Simulation summary

According to HISS, a neutral F interstitial in MnIn2SnO6 in R-3 (30-atom cell) (remark: not the ground state) has a total spin moment ms of the cell of 14 μ_B and a largest atomic spin magnetic moment of 4.445 μ_B.
According to r²SCAN, W(Ti) (site 2 of 2) in Ti3NTe in Cmcm (1/18 substitution) has a DOS within ~0.4 eV of EF of 0.630 states/eV per atom.